Simulation summary

gaseous iPrNH2, name: isopropylamine; binary-encounter-Bethe (BEB) theory on G0W0 levels//ωB97X-D3(BJ) (remark: this method missed its lab check); σ_max (total electron-impact ionization): 11.7 Å²
gaseous WOCl4(SMe2), name: tetrachloro(dimethyl sulfide)oxotungsten; binary-encounter-Bethe (BEB) theory on G0W0 levels//ωB97X-D3(BJ) (remark: not checked against measurements); σ_max (total electron-impact ionization): 29.9 Å²; position of the maximum in the electron ionisation cross-section: 71 eV
gaseous ZrCl3I, name: trichloroiodozirconium; binary-encounter-Bethe (BEB) theory on G0W0 levels//ωB97X-D3(BJ) (remark: not checked against measurements); σ_max (total electron-impact ionization): 19.4 Å²; position of the maximum in the electron ionisation cross-section: 65 eV
gaseous CuCp(PF3), name: (cyclopentadienyl)(trifluorophosphine)copper; binary-encounter-Bethe (BEB) theory on G0W0 levels//ωB97X-D3(BJ) (remark: not checked against measurements); σ_max (total electron-impact ionization): 20.9 Å²; position of the maximum in the electron ionisation cross-section: 92 eV
gaseous TeCl(NiPr2), name: chloro(diisopropylamido)tellurium; binary-encounter-Bethe (BEB) theory on G0W0 levels//ωB97X-D3(BJ) (remark: this method missed its lab check); σ_max (total electron-impact ionization): 29.0 Å²
gaseous InFI, name: fluoroiodoindium; binary-encounter-Bethe (BEB) theory on G0W0 levels//ωB97X-D3(BJ) (remark: this method missed its lab check); σ_max (total electron-impact ionization): 10.6 Å²
gaseous Se(vinyl)2, name: divinylselenium; binary-encounter-Bethe (BEB) theory on G0W0 levels//ωB97X-D3(BJ) (remark: this method missed its lab check); σ_max (total electron-impact ionization): 14.9 Å²
gaseous RuO4, name: ruthenium tetroxide; binary-encounter-Bethe (BEB) theory on G0W0 levels//ωB97X-D3(BJ) (remark: not checked against measurements); σ_max (total electron-impact ionization): 10.0 Å²; position of the maximum in the electron ionisation cross-section: 100 eV
gaseous B(CF3)3, name: tris(trifluoromethyl)borane; binary-encounter-Bethe (BEB) theory on Hartree-Fock orbitals with an ωB97M-V threshold (remark: this method missed its lab check; its ionization threshold is unsure); σ_max (total electron-impact ionization): 13.4 Å²
gaseous BH2(OiPr), name: isopropoxyborane; binary-encounter-Bethe (BEB) theory on Hartree-Fock orbitals with an ωB97M-V threshold (remark: this method missed its lab check); σ_max (total electron-impact ionization): 11.5 Å²
gaseous BBr3(SMe2), name: tribromo(dimethyl sulfide)boron; binary-encounter-Bethe (BEB) theory on Hartree-Fock orbitals with an ωB97M-V threshold (remark: this method missed its lab check); σ_max (total electron-impact ionization): 22.5 Å²
gaseous NiH(dmamp), name: (1-dimethylamino-2-methyl-2-propoxo)hydridonickel; binary-encounter-Bethe (BEB) theory on G0W0 levels//ωB97X-D3(BJ) (remark: not checked against measurements); σ_max (total electron-impact ionization): 24.2 Å²; position of the maximum in the electron ionisation cross-section: 86 eV
gaseous SnMe3(OH), name: hydroxotrimethyltin; binary-encounter-Bethe (BEB) theory on Hartree-Fock orbitals with an ωB97M-V threshold (remark: this method missed its lab check); σ_max (total electron-impact ionization): 14.2 Å²
gaseous SnMeEt, name: ethyl(methyl)tin; binary-encounter-Bethe (BEB) theory on G0W0 levels//ωB97X-D3(BJ) (remark: this method missed its lab check); σ_max (total electron-impact ionization): 14.5 Å²
gaseous Al(hfac), name: (hexafluoroacetylacetonato)aluminium; binary-encounter-Bethe (BEB) theory on Hartree-Fock orbitals with an ωB97M-V threshold (remark: this method missed its lab check); σ_max (total electron-impact ionization): 17.2 Å²
gaseous Ru(NH2)3, name: triamidoruthenium; binary-encounter-Bethe (BEB) theory on G0W0 levels//ωB97X-D3(BJ) (remark: not checked against measurements); σ_max (total electron-impact ionization): 16.5 Å²; position of the maximum in the electron ionisation cross-section: 72 eV
gaseous TiCl4(PMe3), name: tetrachloro(trimethylphosphine)titanium; binary-encounter-Bethe (BEB) theory on G0W0 levels//ωB97X-D3(BJ) (remark: not checked against measurements); σ_max (total electron-impact ionization): 30.8 Å²; position of the maximum in the electron ionisation cross-section: 68 eV
gaseous SiCl4(NHMe2), name: tetrachloro(dimethylamine)silicon; binary-encounter-Bethe (BEB) theory on Hartree-Fock orbitals with an ωB97M-V threshold (remark: this method missed its lab check); σ_max (total electron-impact ionization): 22.5 Å²
gaseous Ru(EtCp)Et(CO)2, name: dicarbonyl(ethyl)(ethylcyclopentadienyl)ruthenium; binary-encounter-Bethe (BEB) theory on G0W0 levels//ωB97X-D3(BJ) (remark: not checked against measurements); σ_max (total electron-impact ionization): 36.3 Å²; position of the maximum in the electron ionisation cross-section: 76 eV
gaseous PPhCl2, name: dichloro(phenyl)phosphine; binary-encounter-Bethe (BEB) theory on Hartree-Fock orbitals with an ωB97M-V threshold (remark: this method missed its lab check); σ_max (total electron-impact ionization): 21.3 Å²
gaseous AlCl2(SH), name: dichloro(sulfanyl)aluminium; binary-encounter-Bethe (BEB) theory on Hartree-Fock orbitals with an ωB97M-V threshold (remark: this method missed its lab check); σ_max (total electron-impact ionization): 12.2 Å²
gaseous BCl3(PMe3), name: trichloro(trimethylphosphine)boron; binary-encounter-Bethe (BEB) theory on G0W0 levels//ωB97X-D3(BJ) (remark: this method missed its lab check); σ_max (total electron-impact ionization): 25.6 Å²
gaseous SiMe3(NHtBu), name: (tert-butylamino)trimethylsilane; binary-encounter-Bethe (BEB) theory on Hartree-Fock orbitals with an ωB97M-V threshold (remark: this method missed its lab check); σ_max (total electron-impact ionization): 24.6 Å²
gaseous PtO3, name: platinum trioxide; binary-encounter-Bethe (BEB) theory on G0W0 levels//ωB97X-D3(BJ) (remark: not checked against measurements); σ_max (total electron-impact ionization): 9.39 Å²; position of the maximum in the electron ionisation cross-section: 96 eV